DFT results

triclinic Hf2MoO6 (P-1)
functional: r2SCAN+rVV10
volume per atom: 11.0 Å^3/atom

tetragonal Ti5Se4 (I4/m)
functional: DFT (r2SCAN)
remark: the magnetic order is undecided
magnetic moment: 0.00 μ_B/atom